Simulation summary

crystal & symmetry & case & measured & theory & remark & result \\
\hline
BaGdF$_{5}$ & C2/c & at a temperature of 300 K & - & r2SCAN & - & lattice thermal conductivity (a) 2.4 W/(m K); lattice thermal conductivity (b) 1.4 W/(m K); lattice thermal conductivity (c) 2.2 W/(m K) \\
CaCrF$_{5}$ & C2/c & at a temperature of 300 K & - & r2SCAN+U & - & lattice thermal conductivity (a) 3.6 W/(m K); lattice thermal conductivity (b) 2.1 W/(m K); lattice thermal conductivity (c) 3.4 W/(m K) \\
Rb$_{2}$Th$_{2}$S$_{5}$ & Cmce & at a temperature of 300 K & - & r2SCAN+rVV10 & - & lattice thermal conductivity 1.7 W/(m K); isotopically pure lattice thermal conductivity 1.7 W/(m K); lattice thermal conductivity in 100 nm grains 1.2 W/(m K); lattice thermal diffusivity 1.2 mm²/s; isochoric heat capacity 1.42 MJ/(m³ K); heat capacity weighted anharmonic linewidth percent of frequency 3.5 \\
HgGaSbTe & R3m & at a temperature of 300 K & - & r2SCAN+rVV10 & - & lattice thermal conductivity (a) 2.2 W/(m K); lattice thermal conductivity (b) 2.2 W/(m K); lattice thermal conductivity (c) 1.2 W/(m K) \\
La$_{2}$OSeF$_{2}$ & P6$_{3}$/m & at a temperature of 300 K & - & r2SCAN & - & lattice thermal conductivity 3.0 W/(m K); isotopically pure lattice thermal conductivity 3.0 W/(m K); lattice thermal conductivity in 100 nm grains 2.3 W/(m K); lattice thermal diffusivity 1.5 mm²/s; isochoric heat capacity 1.97 MJ/(m³ K); heat capacity weighted anharmonic linewidth percent of frequency 1.9 \\
InCr(BO$_{3}$)$_{2}$ & R-3 & at a temperature of 600 K & - & r2SCAN+U & - & lattice thermal conductivity (a) 10 W/(m K); lattice thermal conductivity (b) 10 W/(m K); lattice thermal conductivity (c) 8.3 W/(m K) \\
β-Y$_{2}$NCl$_{3}$ & - & at a temperature of 300 K & - & r2SCAN & - & lattice thermal conductivity 4.0 W/(m K); isotopically pure lattice thermal conductivity 4.1 W/(m K); lattice thermal conductivity in 100 nm grains 3.0 W/(m K); lattice thermal diffusivity 2.5 mm²/s; isochoric heat capacity 1.60 MJ/(m³ K); heat capacity weighted anharmonic linewidth percent of frequency 1.7 \\
PtSO$_{4}$ & P4$_{2}$/m & at a temperature of 600 K & - & r2SCAN & - & lattice thermal conductivity 8.9 W/(m K); isotopically pure lattice thermal conductivity 9.0 W/(m K); lattice thermal conductivity in 100 nm grains 6.0 W/(m K); lattice thermal diffusivity 3.5 mm²/s; isochoric heat capacity 2.58 MJ/(m³ K); heat capacity weighted anharmonic linewidth percent of frequency 2.0 \\
Li$_{2}$PdP$_{2}$O$_{7}$ & Imma & at a temperature of 600 K & - & r2SCAN & - & lattice thermal conductivity 2.4 W/(m K); isotopically pure lattice thermal conductivity 2.4 W/(m K); lattice thermal conductivity in 100 nm grains 2.0 W/(m K); lattice thermal diffusivity 0.83 mm²/s; isochoric heat capacity 2.88 MJ/(m³ K); heat capacity weighted anharmonic linewidth percent of frequency 4.0 \\
InMoO$_{4}$ & C2/c & at a temperature of 300 K & - & r2SCAN+U & - & lattice thermal conductivity (a) 6.5 W/(m K); lattice thermal conductivity (b) 2.9 W/(m K); lattice thermal conductivity (c) 6.6 W/(m K) \\
SnGeTe3 & P-31m & at 600 K & - & r2SCAN+rVV10 & metallic, and in good metals electrons carry most of the heat; the lattice part leaves out scattering by electrons, so may be too high & lattice thermal conductivity (a) 1.1 W/(m K); lattice thermal conductivity (b) 1.1 W/(m K); lattice thermal conductivity (c) 0.49 W/(m K) \\
Sr$_{3}$CaSe$_{4}$ & Cmmm & at a temperature of 600 K & - & r2SCAN+rVV10 & - & lattice thermal conductivity (a) 4.2 W/(m K); lattice thermal conductivity (b) 3.9 W/(m K); lattice thermal conductivity (c) 4.7 W/(m K) \\
half-Heusler TiIrAs & - & at a temperature of 300 K & - & r2SCAN & - & lattice thermal conductivity 25 W/(m K); isotopically pure lattice thermal conductivity 26 W/(m K); lattice thermal conductivity in 100 nm grains 12 W/(m K); lattice thermal diffusivity 11 mm²/s; isochoric heat capacity 2.23 MJ/(m³ K); heat capacity weighted anharmonic linewidth percent of frequency 0.40 \\
Fe$_{3}$B$_{7}$O$_{13}$Cl & R3c & at a temperature of 300 K & - & r2SCAN+U & - & lattice thermal conductivity 9.8 W/(m K); isotopically pure lattice thermal conductivity 9.9 W/(m K); lattice thermal conductivity in 100 nm grains 5.1 W/(m K); lattice thermal diffusivity 4.1 mm²/s; isochoric heat capacity 2.40 MJ/(m³ K); heat capacity weighted anharmonic linewidth percent of frequency 0.93 \\
SiSe & Cmc2$_{1}$ & at a temperature of 300 K & - & r2SCAN+rVV10 & - & lattice thermal conductivity 11 W/(m K); isotopically pure lattice thermal conductivity 11 W/(m K); lattice thermal conductivity in 100 nm grains 7.2 W/(m K); lattice thermal diffusivity 7.3 mm²/s; isochoric heat capacity 1.47 MJ/(m³ K); heat capacity weighted anharmonic linewidth percent of frequency 1.4 \\
Ba2MnNbO6 & C2/c & at 600 K & - & r2SCAN+U & - & lattice thermal conductivity 3.0 W/(m K); isotopically pure lattice thermal conductivity 3.0 W/(m K); lattice thermal conductivity in 100 nm grains 2.4 W/(m K); lattice thermal diffusivity 1.0 mm²/s; isochoric heat capacity 2.91 MJ/(m³ K); heat capacity weighted anharmonic linewidth percent of frequency 4.4 \\
Gd2GeB2O8 & Pbcn & at 300 K & - & r2SCAN & - & lattice thermal conductivity (a) 7.0 W/(m K); lattice thermal conductivity (b) 6.4 W/(m K); lattice thermal conductivity (c) 4.3 W/(m K) \\
CsCeCuS$_{3}$ & Cmcm & at a temperature of 600 K & - & r2SCAN+rVV10 & - & lattice thermal conductivity 1.1 W/(m K); isotopically pure lattice thermal conductivity 1.1 W/(m K); lattice thermal conductivity in 100 nm grains 0.97 W/(m K); lattice thermal diffusivity 0.72 mm²/s; isochoric heat capacity 1.55 MJ/(m³ K); heat capacity weighted anharmonic linewidth percent of frequency 5.8 \\
ZrSe$_{2}$S & P2$_{1}$/m & at a temperature of 600 K & - & r2SCAN+rVV10 & - & lattice thermal conductivity (b) 2.2 W/(m K) \\
MnIn$_{2}$TiO$_{6}$ & R3 & at a temperature of 600 K & - & r2SCAN+U & - & lattice thermal conductivity 3.6 W/(m K); isotopically pure lattice thermal conductivity 3.6 W/(m K); lattice thermal conductivity in 100 nm grains 2.7 W/(m K); lattice thermal diffusivity 1.1 mm²/s; isochoric heat capacity 3.28 MJ/(m³ K); heat capacity weighted anharmonic linewidth percent of frequency 5.1 \\
Mg$_{2}$Sn$_{2}$AsP$_{3}$ & C2 & at a temperature of 600 K & - & r2SCAN+rVV10 & - & lattice thermal conductivity 6.4 W/(m K); isotopically pure lattice thermal conductivity 6.5 W/(m K); lattice thermal conductivity in 100 nm grains 3.3 W/(m K); lattice thermal diffusivity 4.1 mm²/s; isochoric heat capacity 1.58 MJ/(m³ K); heat capacity weighted anharmonic linewidth percent of frequency 1.9 \\
GaS$_{2}$ & P-1 & at a temperature of 300 K & - & r2SCAN+rVV10 & - & lattice thermal conductivity (a) 11 W/(m K); lattice thermal conductivity (b) 1.5 W/(m K); lattice thermal conductivity (c) 7.4 W/(m K) \\
SrCaTe2 & R-3m & at 600 K & - & r2SCAN+rVV10 & - & lattice thermal conductivity 3.1 W/(m K); isotopically pure lattice thermal conductivity 3.2 W/(m K); lattice thermal conductivity in 100 nm grains 2.5 W/(m K); lattice thermal diffusivity 2.6 mm²/s; isochoric heat capacity 1.19 MJ/(m³ K); heat capacity weighted anharmonic linewidth percent of frequency 3.0 \\
Mn$_{2}$TiS$_{4}$ & Imma & at a temperature of 300 K & - & r2SCAN & metallic, and in good metals electrons carry most of the heat; the lattice part leaves out scattering by electrons, so may be too high & lattice thermal conductivity (a) 3.1 W/(m K); lattice thermal conductivity (b) 2.8 W/(m K); lattice thermal conductivity (c) 2.8 W/(m K) \\
α-Al$_{2}$O$_{3}$ & R-3c & at a temperature of 300 K & thermal conductivity = 0.3 W/(cm K) (corundum, in the basal plane, 298 K), thermal conductivity = 38.9 W/(m K) (corundum, along c, 298 K) & r2SCAN & - & lattice thermal conductivity (a) 35 W/(m K); lattice thermal conductivity (b) 35 W/(m K); lattice thermal conductivity (c) 38 W/(m K) \\
In$_{4}$As$_{3}$P & Pmm2 & at a temperature of 600 K & - & r2SCAN+rVV10 & - & lattice thermal conductivity (a) 11 W/(m K); lattice thermal conductivity (b) 11 W/(m K); lattice thermal conductivity (c) 10 W/(m K) \\
Cu2MnGeSe4 & Pmn21 & at 300 K & - & r2SCAN & - & lattice thermal conductivity 3.7 W/(m K); isotopically pure lattice thermal conductivity 3.7 W/(m K); lattice thermal conductivity in 100 nm grains 1.9 W/(m K); lattice thermal diffusivity 2.1 mm²/s; isochoric heat capacity 1.76 MJ/(m³ K); heat capacity weighted anharmonic linewidth percent of frequency 2.6 \\
LaGaSe$_{2}$ & Cm & at a temperature of 600 K & - & r2SCAN+rVV10 & - & lattice thermal conductivity (a) 1.1 W/(m K); lattice thermal conductivity (b) 1.3 W/(m K); lattice thermal conductivity (c) 1.3 W/(m K) \\
SrMnSeO$_{6}$ & P312 & at a temperature of 600 K & - & r2SCAN+U & - & lattice thermal conductivity 5.6 W/(m K); isotopically pure lattice thermal conductivity 5.6 W/(m K); lattice thermal conductivity in 100 nm grains 4.5 W/(m K); lattice thermal diffusivity 1.9 mm²/s; isochoric heat capacity 2.99 MJ/(m³ K); heat capacity weighted anharmonic linewidth percent of frequency 1.9 \\
Ba$_{2}$MgSnS$_{5}$ & Cmc2$_{1}$ & at a temperature of 300 K & - & r2SCAN+rVV10 & - & lattice thermal conductivity 1.0 W/(m K); isotopically pure lattice thermal conductivity 1.0 W/(m K); lattice thermal conductivity in 100 nm grains 0.87 W/(m K); lattice thermal diffusivity 0.69 mm²/s; isochoric heat capacity 1.48 MJ/(m³ K); heat capacity weighted anharmonic linewidth percent of frequency 4.2 \\
CsI2Br & Pnma & at 300 K & - & r2SCAN+rVV10 & - & lattice thermal conductivity 0.34 W/(m K); isotopically pure lattice thermal conductivity 0.34 W/(m K); lattice thermal conductivity in 100 nm grains 0.30 W/(m K); lattice thermal diffusivity 0.35 mm²/s; isochoric heat capacity 0.96 MJ/(m³ K); heat capacity weighted anharmonic linewidth percent of frequency 6.1 \\
beta-ReCl4 & P2/c & at 300 K & - & r2SCAN+rVV10 & - & lattice thermal conductivity 1.0 W/(m K); isotopically pure lattice thermal conductivity 1.1 W/(m K); lattice thermal conductivity in 100 nm grains 0.83 W/(m K); lattice thermal diffusivity 0.65 mm²/s; isochoric heat capacity 1.59 MJ/(m³ K); heat capacity weighted anharmonic linewidth percent of frequency 2.2 \\